Calculated properties

1. Y5NiS4 (C2/m): r2SCAN meta-GGA bulk elastic modulus 85 GPa
2. BaAs₂O₆ (C2/c): r2SCAN meta-GGA bulk elastic modulus 69 GPa
3. Nb₂PtTe₆ (C2/m): r²SCAN+rVV10 bulk elastic modulus 42 GPa
4. HfNi₄Pd (F-43m): r2SCAN meta-GGA bulk elastic modulus 209 GPa
5. NiTeO₄ (P2₁/c): r²SCAN+U+rVV10 bulk elastic modulus 167 GPa
6. Y₂ZrO₅ (C2/c): r2SCAN meta-GGA bulk elastic modulus 139 GPa
7. ScZnGa2 (P4/mmm): r2SCAN meta-GGA bulk elastic modulus 90 GPa
8. Y₂Zr₃Ge₄ (P2₁/c): r²SCAN+rVV10 bulk elastic modulus 111 GPa
9. IrO2 (P42/mnm): DFT (PBEsol) bulk elastic modulus 299 GPa
10. SrCu₇O₁₂ (Im-3): r2SCAN meta-GGA bulk elastic modulus 193 GPa
11. TiMnIr2 (Fm-3m): r2SCAN meta-GGA bulk elastic modulus 234 GPa
12. Mn4As3 (C2/m): r2SCAN meta-GGA bulk elastic modulus 66 GPa